Calculations on Cu4P4As3N5 (P1) with PET-MAD-S 1.6 (machine-learned potential) yield an atomic volume of 13.8 A^3/atom.
With MACE-MPA-0 (machine-learned potential), we obtain for Hf2C (R-3m) an atomic volume of 16.3 A^3/atom.
Calculations on BaSrSn2N4 (I-4) with B1WC yield an atomic volume of 17.3 A^3/atom.
Calculations on Rh2AsBi (P21/c) with r²SCAN+SOC yield an atomic volume of 18.6 A^3/atom.
Calculations on CaPd4Ga2Al (R-3m) with PET-MAD-S 1.6 (machine-learned potential) yield an atomic volume of 16.9 A^3/atom.
Calculations on LaCrCl3F3 (Fmm2) with MACE-MPA-0 (machine-learned potential) yield an atomic volume of 25.6 A^3/atom.
Calculations on CaIr2SiGe (P4/nmm) with r²SCAN+D3(BJ)-ATM yield an atomic volume of 17.1 A^3/atom.
Calculations on Zr3CN (Imm2) with DFT (r2SCAN) yield an atomic volume of 15.2 A^3/atom.
Calculations on Rh5Zn4Si (P4/mmm) with r²SCAN+D3(BJ) yield an atomic volume of 12.9 A^3/atom.
With DFT (PBEsol), we obtain for Cs2SiF2Br2Cl2 (Fmmm) an atomic volume of 29.2 A^3/atom.
Calculations on Ca3GeN3 (R-3) with DFT (PBEsol) yield an atomic volume of 15.9 A^3/atom.
With r²SCAN+D3(BJ), we obtain for Mo4Se6TeS (P1) an atomic volume of 21.6 A^3/atom.
With MACE-MPA-0 (machine-learned potential), we obtain for Cs2AgFeCl6 (Fm-3m) (remark: not the ground state) an atomic volume of 27.5 A^3/atom.
Calculations on Fe12ZnInGe2 (I4/mmm) with DFT (r2SCAN) yield an atomic volume of 12.5 A^3/atom.
With DFT (PBEsol), we obtain for BaRh3Ge2 (P6/mmm) an atomic volume of 17.8 A^3/atom.
With DFT (PBEsol), we obtain for CdHg5S3Se3 (Cm) an atomic volume of 27.1 A^3/atom.